{"formula": "BiLa2", "sg": "I4/mmm", "case": "same cell size and shape as La2Sb", "xc": "r²SCAN", "avg. NN distance rNN [Å]": 3.321, "average distance from the Bi site to its 9 nearest neighbors [Å]": 3.400}
{"formula": "2H graphite (carbon)", "case": "uniaxial strain ∥ [1-100]: +1.5%, transverse dimensions constant", "xc": "r2SCAN+rVV10", "avg. NN distance rNN [Å]": 1.425, "shortest C–neighbor distance in the first coordination shell [Å]": 1.425, "longest C–X distance (X = first-shell neighbor) [Å]": 1.437}
{"formula": "ScGe2 (scandium digermanide)", "sg": "Cmcm", "case": "+2.25% shear deformation between [100] and [001]", "xc": "r²SCAN", "avg. NN distance rNN [Å]": 2.659, "shortest Sc–neighbor distance in the first coordination shell [Å]": 2.768, "longest Sc–X distance (X = first-shell neighbor) [Å]": 3.073}
{"formula": "InIrCa2O6", "sg": "C2/m", "case": "same cell size and shape as Sr2IrInO6", "xc": "GGA-PBEsol", "avg. NN distance rNN [Å]": 2.091, "average distance from the Ca site to its 5 nearest neighbors [Å]": 2.409}
{"formula": "SbSe2", "sg": "C2/m", "case": "biaxially strained by +2% in the (001) plane, cell otherwise fixed", "xc": "HSE06+D3", "avg. NN distance rNN [Å]": 2.505, "shortest Se–neighbor distance in the first coordination shell [Å]": 2.360}
{"formula": "NbZrHfN3", "sg": "P3m1", "case": "same cell size and shape as HfTiNbN3", "xc": "r²SCAN", "avg. NN distance rNN [Å]": 2.182, "average distance from the Zr site to its 6 nearest neighbors [Å]": 2.224}
{"formula": "Bi2CaSr2", "sg": "Cmc21", "case": "biaxially strained by +3% in the (001) plane, cell otherwise fixed", "xc": "GGA-PBEsol", "avg. NN distance rNN [Å]": 3.299, "shortest Bi–neighbor distance in the first coordination shell [Å]": 3.109, "longest Bi–X distance (X = first-shell neighbor) [Å]": 3.894}
{"formula": "C4H12Br6O4Ta2", "sg": "P-1", "case": "-4.5% biaxial strain in the (001) plane, other dimensions held", "xc": "HSE06+D3", "avg. NN distance rNN [Å]": 1.489, "shortest Ta–neighbor distance in the first coordination shell [Å]": 1.813, "longest Ta–X distance (X = first-shell neighbor) [Å]": 1.813}
{"formula": "cubic perovskite potassium trifluorozincate", "observed": "a = 4.055 Å (cubic perovskite, X-ray diffraction)", "xc": "r²SCAN", "avg. NN distance rNN [Å]": 2.193, "a [Å]": 4.050, "average distance from the Zn site to its 6 nearest neighbors [Å]": 2.025}
{"formula": "monoclinic scandium oxide fluoride", "sg": "P21/c", "case": "biaxially strained by +2% in the (001) plane, cell otherwise fixed", "xc": "r²SCAN", "avg. NN distance rNN [Å]": 2.123, "shortest F–neighbor distance in the first coordination shell [Å]": 2.166, "longest F–X distance (X = first-shell neighbor) [Å]": 2.288}
{"formula": "Ge4Sn4S2Te5Se", "sg": "P2/m", "case": "biaxially strained by +3% in the (001) plane, cell otherwise fixed", "xc": "r²SCAN", "avg. NN distance rNN [Å]": 2.815, "shortest S–neighbor distance in the first coordination shell [Å]": 2.488, "longest S–X distance (X = first-shell neighbor) [Å]": 3.113}
{"formula": "TiPt3Al5", "sg": "Imm2", "case": "+3% uniaxial strain along [100], other dimensions held", "xc": "r²SCAN", "avg. NN distance rNN [Å]": 2.576, "shortest Ti–neighbor distance in the first coordination shell [Å]": 2.574, "longest Ti–X distance (X = first-shell neighbor) [Å]": 2.606}
{"formula": "CrBaLi2O4", "sg": "I-42m", "case": "AFM ↑↓↑↓", "xc": "GGA-PBEsol", "avg. NN distance rNN [Å]": 1.955}
{"formula": "Al3AuNb2", "sg": "R-3m", "case": "same cell size and shape as Nb2NiAl3", "xc": "r²SCAN", "avg. NN distance rNN [Å]": 2.579, "average distance from the Au site to its 6 nearest neighbors [Å]": 2.457}
{"formula": "tetradymite (Bi2Te2S)", "sg": "R-3m", "case": "+2.25% shear strain between [1-100] and [0001]", "xc": "HSE06+D3", "avg. NN distance rNN [Å]": 3.001, "shortest Te–neighbor distance in the first coordination shell [Å]": 3.014, "longest Te–X distance (X = first-shell neighbor) [Å]": 3.019}
{"formula": "Zn2BaSi2O7", "sg": "Cmcm", "case": "+3% shear deformation between [100] and [001]", "xc": "r²SCAN", "avg. NN distance rNN [Å]": 1.761, "shortest Zn–neighbor distance in the first coordination shell [Å]": 1.944, "longest Zn–X distance (X = first-shell neighbor) [Å]": 1.988}
{"formula": "Sn4Ni3", "sg": "C2/m", "case": "uniaxial strain ∥ [100]: -3.6%, transverse dimensions constant", "xc": "r²SCAN", "avg. NN distance rNN [Å]": 2.552, "shortest Sn–neighbor distance in the first coordination shell [Å]": 2.474, "longest Sn–X distance (X = first-shell neighbor) [Å]": 2.873}
{"formula": "TaCa2O4", "sg": "I4/mmm", "case": "same cell size and shape as Sr2TaO4", "xc": "r²SCAN", "avg. NN distance rNN [Å]": 2.129, "average distance from the Ca site to its 9 nearest neighbors [Å]": 2.756}
{"formula": "Li2CsCl3", "sg": "P-4m2", "case": "same cell size and shape as CsLi2Br3", "xc": "HSE", "avg. NN distance rNN [Å]": 2.742, "mean distance between the Cl site and its first-shell neighbors [Å]": 2.549}
{"formula": "CdO", "sg": "Fm-3m", "case": "+2% biaxial strain in the (001) plane, other dimensions held", "xc": "r²SCAN", "avg. NN distance rNN [Å]": 2.353, "shortest O–neighbor distance in the first coordination shell [Å]": 2.353, "longest O–X distance (X = first-shell neighbor) [Å]": 2.400}
{"formula": "Ta2NiSi3", "sg": "Fmmm", "case": "on the lattice of Zr2NiSi3", "xc": "r²SCAN", "avg. NN distance rNN [Å]": 2.365, "average distance from the Ta site to its 12 nearest neighbors [Å]": 2.897}
{"formula": "Fe2Si", "sg": "P-3m1", "case": "+1.6% uniaxial strain along [0001], other dimensions held", "xc": "GGA-PBEsol", "avg. NN distance rNN [Å]": 2.366, "shortest Fe–neighbor distance in the first coordination shell [Å]": 2.347, "longest Fe–X distance (X = first-shell neighbor) [Å]": 2.442}
{"formula": "Zr3Ti2VCu2", "sg": "C2", "case": "on the lattice of Zr3Ti2VPd2", "xc": "r²SCAN", "avg. NN distance rNN [Å]": 2.668, "average distance from the Cu site to its 12 nearest neighbors [Å]": 2.923}
{"formula": "MoWY2Si2C", "sg": "Cm", "case": "uniaxial strain ∥ [001]: +2%, transverse dimensions constant", "xc": "r²SCAN", "avg. NN distance rNN [Å]": 2.314, "shortest C–neighbor distance in the first coordination shell [Å]": 1.999, "longest C–X distance (X = first-shell neighbor) [Å]": 2.019}
{"formula": "GeSiO3", "sg": "Pm-3m", "case": "same cell size and shape as GeTiO3", "xc": "HSE", "avg. NN distance rNN [Å]": 2.079, "average distance from the Si site to its 6 nearest neighbors [Å]": 1.920}
{"formula": "BiNbO4", "sg": "I41/a", "case": "on the lattice of BiVO4", "xc": "HSE", "avg. NN distance rNN [Å]": 1.929, "average distance from the Nb site to its 4 nearest neighbors [Å]": 1.845}
{"formula": "ZrS2 (zirconium(IV) sulfide)", "case": "nanosheet, same cell size and shape as SnS2", "xc": "r²SCAN", "avg. NN distance rNN [Å]": 2.565, "out-of-plane distance between the outermost atoms [Å]": 2.892, "average distance from the Zr site to its 6 nearest neighbors [Å]": 2.565}
{"formula": "Ni6VSi", "sg": "P4/mmm", "case": "uniaxial strain ∥ [100]: +1.6%, transverse dimensions constant", "xc": "r²SCAN", "avg. NN distance rNN [Å]": 2.464, "shortest Si–neighbor distance in the first coordination shell [Å]": 2.459, "longest Si–X distance (X = first-shell neighbor) [Å]": 2.495}
{"formula": "Mg2Ti5", "sg": "C2/m", "case": "uniaxial strain ∥ [010]: +2.25%, transverse dimensions constant", "xc": "r²SCAN", "avg. NN distance rNN [Å]": 2.900, "shortest Mg–neighbor distance in the first coordination shell [Å]": 2.897, "longest Mg–X distance (X = first-shell neighbor) [Å]": 3.042}
{"formula": "Ir4Fe5", "sg": "I4/mmm", "case": "+3.6% shear deformation between [110] and [001]", "xc": "GGA-PBEsol", "remark": "not the ground state", "avg. NN distance rNN [Å]": 2.508, "shortest Fe–neighbor distance in the first coordination shell [Å]": 2.474, "longest Fe–X distance (X = first-shell neighbor) [Å]": 2.636}
{"formula": "Pd9MoTa2", "sg": "P4/mmm", "case": "biaxially strained by +3.6% in the (001) plane, cell otherwise fixed", "xc": "GGA-PBEsol", "avg. NN distance rNN [Å]": 2.764, "shortest Pd–neighbor distance in the first coordination shell [Å]": 2.716, "longest Pd–X distance (X = first-shell neighbor) [Å]": 2.879}
{"formula": "UBa2Na2O2S4", "sg": "P-1", "case": "uniaxial strain ∥ [001]: +3.6%, transverse dimensions constant", "xc": "HSE", "avg. NN distance rNN [Å]": 2.466, "shortest O–neighbor distance in the first coordination shell [Å]": 1.845, "longest O–X distance (X = first-shell neighbor) [Å]": 1.845}